DFT results

## monoclinic zirconium dioxide, O vacancy defect, charge -1, spin 1/2, on the O site with 4 Zr at a mean 2.21 Å, about C1 symmetry, nucleus: O with 4 Zr at 2.13 to 2.30 Å, 3.94 Å from the atom with the most spin
hybrid DFT (HSE06) results
isotropic ¹⁷O hyperfine coupling a: -2.30 MHz
axial ¹⁷O hyperfine coupling b (A∥ = a + 2b): -3.48 MHz
quadrupole coupling eQVzz/h of ¹⁷O: -1.33 MHz
field-gradient asymmetry η: 0.09
net spin on the atom (in its Voronoi cell): 0.045 electrons
net p spin on the atom (in its PAW sphere): 0.011 electrons

## α-aluminum oxide (R-3c), vacancy–C defect pair (Vac_O–C_Al), charge 0, spin 1/2, about C1 symmetry, nucleus: O with 4 Al at 1.80 to 2.03 Å, 2.41 Å from the atom with the most spin
r²SCAN on HSE06 geometries results
remark: this charge is never the stable one; in a test radical the isotropic part was over 25% off the all-electron value
isotropic ¹⁷O hyperfine coupling a: -18.7 MHz
axial ¹⁷O hyperfine coupling b (A∥ = a + 2b): -6.76 MHz

## alpha-quartz silicon dioxide (P3221), substitutional S on the O site, charge +1, spin 1/2, about C1 symmetry, nucleus: O with 2 Si at 1.62 Å, 3.31 Å from the atom with the most spin
hybrid DFT (HSE06) results
isotropic ¹⁷O hyperfine coupling a: -5.46 MHz
axial ¹⁷O hyperfine coupling b (A∥ = a + 2b): -2.03 MHz
quadrupole coupling eQVzz/h of ¹⁷O: -5.27 MHz
field-gradient asymmetry η: 0.36
net spin on the atom (in its Voronoi cell): 0.015 electrons
net s spin on the atom (in its PAW sphere): 0.001 electrons

## monoclinic HfO2 (P21/c), N on O's site next to Si on Hf's site, charge +2, spin 1/2, on the O site with 3 Hf at a mean 2.08 Å, about C1 symmetry, nucleus: O with 1 Si at 1.71 Å and 2 Hf at 2.15 to 2.19 Å, 2.38 Å from the atom with the most spin
DD-PBE0 on HSE06 geometries results
isotropic ¹⁷O hyperfine coupling a: -23.6 MHz
axial ¹⁷O hyperfine coupling b (A∥ = a + 2b): -6.93 MHz
quadrupole coupling eQVzz/h of ¹⁷O: -3.80 MHz
net spin on the atom (in its Voronoi cell): 0.040 electrons

## InGaZnO4 (P2/m), Co on Ga's site, Ga and Zn ordered in rows, charge 0, spin 2, about Cs symmetry, nucleus: O with 1 Co at 1.91 Å, 2 Zn at 1.98 Å and 1 Ga at 2.10 Å, 1.91 Å from the atom with the most spin
DD-PBE0 on HSE06 geometries results
isotropic ¹⁷O hyperfine coupling a: -15.4 MHz
axial ¹⁷O hyperfine coupling b (A∥ = a + 2b): -4.13 MHz
quadrupole coupling eQVzz/h of ¹⁷O: 2.46 MHz
net spin on the atom (in its Voronoi cell): 0.160 electrons

## hafnium orthosilicate (I41/amd), Si-on-Hf antisite, charge +2, spin 1, about C1 symmetry, nucleus: O with 1 Si at 1.57 Å and 1 Hf at 2.06 Å, 2.85 Å from the atom with the most spin
hybrid DFT (HSE06) results
remark: a lower, rearranged state exists
isotropic ¹⁷O hyperfine coupling a: -7.06 MHz
axial ¹⁷O hyperfine coupling b (A∥ = a + 2b): -7.00 MHz
quadrupole coupling eQVzz/h of ¹⁷O: -3.13 MHz
field-gradient asymmetry η: 0.72
net spin on the atom (in its Voronoi cell): 0.091 electrons
net s spin on the atom (in its PAW sphere): 0.002 electrons

## Si2N2O (Cmc21), O on N's site, charge -2, spin 1/2, about C1 symmetry, nucleus: O with 2 Si at 1.61 to 1.71 Å, 3.65 Å from the atom with the most spin
DD-PBE0 on HSE06 geometries results
remark: this charge is never the stable one
isotropic ¹⁷O hyperfine coupling a: -49.2 MHz
axial ¹⁷O hyperfine coupling b (A∥ = a + 2b): -2.60 MHz
quadrupole coupling eQVzz/h of ¹⁷O: -6.01 MHz
net spin on the atom (in its Voronoi cell): 0.022 electrons

## hexagonal lanthana (P-3m1), vacancy–N defect pair (Vac_La–N_O), charge +1, spin 1/2, on the O site with 4 La at a mean 2.39 Å, about C1 symmetry, nucleus: O with 1 N at 1.37 Å and 3 La at 2.55 to 2.58 Å, 1.37 Å from the atom with the most spin
hybrid DFT (HSE06) results
isotropic ¹⁷O hyperfine coupling a: -14.7 MHz
axial ¹⁷O hyperfine coupling b (A∥ = a + 2b): -24.8 MHz
quadrupole coupling eQVzz/h of ¹⁷O: -11.3 MHz
field-gradient asymmetry η: 0.26
net spin on the atom (in its Voronoi cell): 0.134 electrons
net s spin on the atom (in its PAW sphere): 0.002 electrons

## beta-gallium(III) oxide (C2/m), H–C defect pair (H_i–C_O), charge 0, spin 1/2, on the O site with 3 Ga at a mean 1.91 Å, about Cs symmetry, nucleus: O with 3 Ga at 1.84 to 1.94 Å, 3.0 Å from the atom with the most spin, mean of 2 alike
hybrid DFT (HSE06) results
remark: this charge is never the stable one
isotropic ¹⁷O hyperfine coupling a: -7.05 MHz
axial ¹⁷O hyperfine coupling b (A∥ = a + 2b): -2.70 MHz
quadrupole coupling eQVzz/h of ¹⁷O: 6.73 MHz
field-gradient asymmetry η: 0.06
net spin on the atom (in its Voronoi cell): 0.014 electrons
net s spin on the atom (in its PAW sphere): 0.001 electrons

## ordered Hf0.5Zr0.5O2 (Pc), substitutional Al on the Hf site, polar orthorhombic phase, Hf and Zr in alternate (001) planes, charge +1, spin 1, about C1 symmetry, nucleus: O with 1 Al at 1.88 Å and 2 Zr at 2.06 to 2.22 Å, 2.61 Å from the atom with the most spin
DD-PBE0 on HSE06 geometries results
remark: a lower, rearranged state exists
isotropic ¹⁷O hyperfine coupling a: -5.35 MHz
axial ¹⁷O hyperfine coupling b (A∥ = a + 2b): -5.09 MHz
net spin on the atom (in its Voronoi cell): 0.064 electrons

## alpha-quartz germania (P3121), O vacancy defect, charge +1, spin 1/2, about C1 symmetry, nucleus: O with 2 Ge at 1.74 to 1.75 Å, 3.33 Å from the atom with the most spin
DD-PBE0 on HSE06 geometries results
remark: this charge is never the stable one
isotropic ¹⁷O hyperfine coupling a: -6.87 MHz
axial ¹⁷O hyperfine coupling b (A∥ = a + 2b): -0.87 MHz
quadrupole coupling eQVzz/h of ¹⁷O: -7.54 MHz
net spin on the atom (in its Voronoi cell): 0.013 electrons

## wurtzite zinc(II) oxide, substitutional Au on the Zn site, charge +2, spin 1/2, about Cs symmetry, nucleus: O with 3 Zn at 1.95 to 2.06 Å and 1 Au at 2.01 Å, 3.48 Å from the atom with the most spin, mean of 2 alike
hybrid DFT (HSE06) results
isotropic ¹⁷O hyperfine coupling a: -4.02 MHz
axial ¹⁷O hyperfine coupling b (A∥ = a + 2b): -9.37 MHz
quadrupole coupling eQVzz/h of ¹⁷O: -6.51 MHz
field-gradient asymmetry η: 0.33
net spin on the atom (in its Voronoi cell): 0.047 electrons
net s spin on the atom (in its PAW sphere): 0.001 electrons